First-principles data

| compound | method | remark | result |
|---|---|---|---|
| the asymmetric 43.1° grain boundary (3 -15 5)/(13 -9 3) (Σ37) in L12 Al3Sc | RPBE | not checked against measurements | grain boundary energy 1 J/m² |
| hcp-Ru symmetric tilt GB, GB plane (303̄7), tilt axis [12̄10] | DFT (PBEsol) | the same calculation in r2SCAN missed its lab check | grain boundary energy 1.659 J/m² |
| Σ75 (7-51)[11-2] symmetric tilt grain boundary in rock-salt TiN | DFT (r2SCAN) | not checked against measurements | grain boundary energy 2.357 J/m²; excess volume per area 0.48 Å |
| the (41-51) twin boundary in WC-type TaN | DFT (PBEsol) | not checked against measurements; a lower structure may exist | grain boundary energy 3.100 J/m² |
| Σ53 (6-41)[11-2] symmetric tilt grain boundary in fcc Cu | DFT (PBEsol) | the same calculation in r2SCAN missed its lab check; may depend on the cell's size | grain boundary energy 0.809 J/m² |
| the Σ57 (871)[-111] symmetric tilt grain boundary in fcc Ir | DFT (PBEsol) | the same calculation in r2SCAN missed its lab check | grain boundary energy 1.741 J/m² |
| (120) twin boundary in monoclinic HfO₂ | hybrid DFT (HSE06) | not checked against measurements; a lower structure may exist | grain boundary energy 1.538 J/m² |
| Σ15 (5-12)[11-2] symmetric tilt grain boundary in bcc W | DFT (r2SCAN) | this method missed its lab check | grain boundary energy 2.817 J/m²; excess volume per area 0.34 Å |